DFT results

ordered MoS0.25Se1.75 in Cm, #8, (100) plane strained biaxially by +2.4%
functional: PBE+D3(BJ)
hole effective mass mh* harmonically averaged over directions: 0.763 m₀
strain energy per atom: 14.70 meV per atom
mean biaxial stress (tension positive): 5.007 GPa

ordered Sn0.5Ge0.5S in Pmn21, #31
functional: LDA (VWN)
hole effective mass mh* harmonically averaged over directions: 0.311 m₀

Ga3AlN4 in R-3m, -0.75% biaxial strain in the (0001) plane
functional: r2SCAN+D3(BJ)
hole effective mass mh* harmonically averaged over directions: 0.713 m₀

β-GaLiO2, (010) plane strained biaxially by +0.5%
functional: mBJ
hole effective mass mh* harmonically averaged over directions: 1.614 m₀

Al2GaIn3Se4Te2, freestanding sheet, ε = +3% along the shortest lattice translation, zero transverse strain
functional: PBE+D4
remark: doubtful
hole effective mass mh* harmonically averaged over directions: 4.742 m₀

Cl2CuLi in R-3m, #166, 12 GPa
functional: LDA
hole effective mass mh* harmonically averaged over directions: 1.171 m₀

Ge3N4 in I-43d, #220
functional: rev-vdW-DF2
remark: doubtful
hole effective mass mh* harmonically averaged over directions: 1.563 m₀

ordered Mg0.8Cd0.2S in I-4m2, #119
functional: rSCAN
hole effective mass mh* harmonically averaged over directions: 0.820 m₀

MoSeTe, freestanding sheet, strained +2.4% along both in-plane axes
functional: GLLB-SC
hole effective mass mh* harmonically averaged over directions: 0.565 m₀

Mn2PI in Cm, -1% uniaxial strain along [100]
functional: PBE
remark: doubtful
hole effective mass mh* harmonically averaged over directions: 0.462 m₀

Al3As2P in P3m1, #156
functional: PBEsol
hole effective mass mh* harmonically averaged over directions: 0.255 m₀
Hill-averaged shear modulus GH: 41.71 GPa
VRH Young's modulus: 105.8 GPa
elastic stiffness coefficient c11: 139.8 GPa
elastic stiffness coefficient c12: 48.76 GPa

Ga3AlIn2N6 in P31m, +3% uniaxial strain along [1-100]
functional: PBEsol
hole effective mass mh* harmonically averaged over directions: 0.362 m₀
strain energy per atom: 7.699 meV per atom
uniaxial stress (tension positive): 6.535 GPa

HfO6Pb2Sn in P4/mmm, #123
functional: PBE
hole effective mass mh* harmonically averaged over directions: 0.497 m₀

HfO8Sn3 in P-42m, #111, 2 GPa
functional: revPBE
remark: doubtful
hole effective mass mh* harmonically averaged over directions: 1.501 m₀

Y2HfZrO7 in Cm, on the lattice of Y2HfGeO7
functional: PBEsol
remark: doubtful
hole effective mass mh* harmonically averaged over directions: 1.838 m₀

tetragonal O3SrTi, +3% [110]/[001] shear strain
functional: PBEsol
remark: doubtful
hole effective mass mh* harmonically averaged over directions: 1.449 m₀

cubic O2Zr
functional: PBEsol
hole effective mass mh* harmonically averaged over directions: 0.701 m₀

B6NP5 in Cm, #8, +3% [100]/[010] shear strain
functional: PBEsol
hole effective mass mh* harmonically averaged over directions: 0.313 m₀
strain energy per atom: 5.426 meV per atom
τ_shear: 5.521 GPa

SnGe6SeTe6 in Cm, +4.5% uniaxial strain along [100]
functional: PBEsol
remark: doubtful: the gap is so narrow that the bands may be inverted
hole effective mass mh* harmonically averaged over directions: 0.276 m₀

ordered Sn0.25Ge0.25Si0.5O2 in P1, #1, (001) plane strained biaxially by -2.4%
functional: PW91
hole effective mass mh* harmonically averaged over directions: 3.111 m₀

Al2N4ZnZr in Pm, #6
functional: GLLB-SC
remark: doubtful
hole effective mass mh* harmonically averaged over directions: 5.576 m₀

ordered ZnS0.25Se0.5Te0.25 in P3m1, #156, (0001) biaxial strain, ε∥ = +2.4%, ε⊥ = 0
functional: r²SCAN
hole effective mass mh* harmonically averaged over directions: 0.321 m₀
strain energy per atom: 11.21 meV per atom
mean biaxial stress (tension positive): 3.124 GPa

HfS4Sn in P3m1, #156, +2.25% [1-100]/[11-20] shear strain
functional: rev-vdW-DF2
remark: doubtful
hole effective mass mh* harmonically averaged over directions: 0.840 m₀

wurtzite CSi, [11-20] axis strained uniaxially by -2.25%
functional: WC
hole effective mass mh* harmonically averaged over directions: 0.690 m₀
experimental value: unstrained CSi (α, hexagonal, P63mc): hole mass 1 m_e